{"formula": "GeSi3", "sg": "P-4m2", "case": "Au on Si's site, an ordered alloy, on the 2g site with 2 Si + 2 Ge neighbours at a mean 2.38 Å", "xc": "r2SCAN", "remark": "the spin is unsure", "unpaired electrons (charge +1)": 2, "unpaired electrons (charge 0)": 1, "unpaired electrons (charge -1)": 0.0, "local moment on the Au atom (charge +1, in its PAW sphere) [μB]": 0.23, "local moment on the Au atom (charge 0, in its PAW sphere) [μB]": 0.12}
{"formula": "adatom of Cl on free-standing puckered monolayer SnSe", "xc": "rev-vdW-DF2", "remark": "a carrier spreads over the cell; one charge is never the lowest in HSE06 (negative U); its spin or shape changed in this method; such values missed their lab check", "transition level above valence band (+1/0) [eV]": -0.09, "transition level below conduction band (+1/0) [eV]": 1.10, "transition level relative to the vacuum level (+1/0) [eV]": -4.62, "transition level above valence band (0/-1) [eV]": 0.23, "transition level below conduction band (0/-1) [eV]": 0.78, "transition level relative to the vacuum level (0/-1) [eV]": -4.31}
{"formula": "3C-SiC", "sg": "F4̄3m", "case": "Be at the C position", "xc": "r2SCAN", "Bader charge of the Be atom (defect charge +4) [e]": 1.53, "Bader charge of the Be atom (defect charge +3) [e]": 1.56, "Bader charge of the Be atom (defect charge -1) [e]": 1.36}
{"formula": "orthorhombic NiAl₃", "sg": "Pnma", "case": "no deviation from stoichiometry", "xc": "PBEsol + transition-state theory with r2SCAN vibrations", "remark": "the same calculation in r2SCAN missed its lab check on diffusion in compounds; leaves out a mechanism that could be faster; a lower path may exist", "Arrhenius activation energy at 300 °C of the net-transport (not tracer) diffusivity of Al (along b) [eV]": 2.13, "log10 of the net-transport (not tracer) diffusivity of Al in cm²/s at 100 °C (along b)": -29.9, "log10 of the net-transport (not tracer) diffusivity of Al in cm²/s at 300 °C (along b)": -19.9, "log10 of the net-transport (not tracer) diffusivity of Al in cm²/s at 400 °C (along b)": -17.2}